* Li4OsTaO7 (space group P1, triclinic): r2SCAN calculated Eg^dir 1.46 eV
* LiMnF4 (space group I4_1md, tetragonal): r2SCAN+U site magnetic moment (max.) 3.29 μ_B, saturation magnetization 0.70 T, FM stabilisation energy against the most favourable competing order 3.2 meV per magnetic atom
* LiAgF4 (space group C2/m, monoclinic): HSE06 calculated Eg^dir 3.20 eV
* LiAlO2 (space group I-42d, tetragonal), element: Li, temperature: 1200, vacancies: 2: PET-MAD, by classical dynamics (remark: the mean slope of a curved Arrhenius plot) activation energy for Li diffusion with 2% Li vacancies from MD with a universal potential 0.81 eV
* LuMoO4(IO3) (space group P3, trigonal): r2SCAN+D4 formation enthalpy -1.95 eV/atom
* CaMnSi2O6 (space group C2/c): r2SCAN+U+rVV10 site magnetic moment (max.) 4.21 μ_B, saturation magnetization 0.00 T, FM stabilisation energy against the most favourable competing order -10 meV per magnetic atom
* TaWAl (space group P3m1, trigonal): PBE average volume per atom 16.6 A^3/atom
* SrThZn4Si4 (space group P4/mmm, tetragonal): r2SCAN+rVV10 net magnetization 0.00 μB per atom
* NaAlF4 (space group Cmcm, orthorhombic): r2SCAN0 net magnetization 0.00 μB per atom
* K2GdAlTe4 (space group I-42m, tetragonal): r2SCAN formation enthalpy -1.20 eV/atom
* CsHg4P3 (space group P4/mmm, tetragonal): r2SCAN+rVV10 bulk modulus K 34 GPa
* Ba6Co5NbO17 (space group R3m, rhombohedral): r2SCAN+U average volume per atom 13.8 A^3/atom
* Li3Ni2O5 (space group C2, monoclinic): r2SCAN+U (remark: the magnetic order is undecided) site magnetic moment (max.) 1.64 μ_B, saturation magnetization 0.14 T, FM stabilisation energy against the most favourable competing order 0.0 meV per magnetic atom
* Ca2Tb3GaSi2 (space group Cmcm, orthorhombic): r2SCAN average volume per atom 26.2 A^3/atom
* LaInO3 (space group R3c, rhombohedral): r2SCAN net magnetization 0.00 μB per atom
* antiperovskite Fe4N: PBE density 7.24 g/cm³, E_compound − E_competing phases 20 meV per atom, cohesive energy 5.02 eV/atom, DOS at EF 0.87 per eV per atom [experimental value: density = 7.21 g/cm³ (roaldite, γ')]
* Fe2BP3O12 (space group P6_3/m, hexagonal): r2SCAN+U site magnetic moment (max.) 4.02 μ_B, saturation magnetization 0.00 T, FM stabilisation energy against the most favourable competing order -10 meV per magnetic atom
* Eu3Au2Zn2Sb4 (space group P-3m1, trigonal): r2SCAN+rVV10 (remark: the magnetic order is undecided) site magnetic moment (max.) 6.89 μ_B, saturation magnetization 0.00 T, absolute spin polarisation at the Fermi level 0.0 %, FM stabilisation energy against the most favourable competing order -2 meV per magnetic atom
* Ca4SnSBr2 (space group Cccm, orthorhombic): HSE06 calculated bandgap energy 0.69 eV
* B3Se2S3I (space group P2_1/m, monoclinic): r2SCAN+rVV10 formation enthalpy -0.29 eV/atom
* AcMnSi (space group I41md): r2SCAN site magnetic moment (max.) 3.85 μ_B, saturation magnetization 0.00 T, FM stabilisation energy against the most favourable competing order -21 meV per magnetic atom
* LaAuTe (space group Pnma, orthorhombic): r2SCAN formation enthalpy -1.34 eV/atom
* Tl5BrF4 (space group P4, tetragonal): r2SCAN+rVV10 net magnetization 0.00 μB per atom
* IrBi4Br2 (space group I4/m, tetragonal): PBE density 7.47 g/cm³, E_compound − E_competing phases 21 meV per atom, cohesive energy 3.17 eV/atom, DOS at EF 0.34 per eV per atom